First-principles data

EAM (force field) run on Ta6W [R-3] (remark: without LO-TO splitting) finished: highest phonon wavenumber at q = 0 (without LO–TO splitting) = 168 cm-1
EAM (force field) run on Ta7Fe [Im-3m] (remark: without LO-TO splitting) finished: highest phonon wavenumber at q = 0 (without LO–TO splitting) = 192 cm-1
DFT-PBEsol run on HfZr4Hg [P4/mmm] (remark: without LO-TO splitting) finished: highest phonon wavenumber at q = 0 (without LO–TO splitting) = 185 cm-1
r²SCAN+D3(BJ) run on C6H13ClN2 [Cmc21], at 1 GPa (remark: without LO-TO splitting) finished: highest phonon wavenumber at q = 0 (without LO–TO splitting) = 3176 cm-1